First-principles data

Within DFT (PBEsol), TaZrC2 (space group R-3m) is found to have an a of 3.208 Å, a lattice parameter c of 15.80 Å, a theoretical density of 10.48 g/cm³, a mean nearest-neighbour distance of 2.252 Å, a shortest Zr–neighbor distance in the first coordination shell of 2.315 Å and a longest center-to-vertex distance in the Zr coordination polyhedron of 2.315 Å.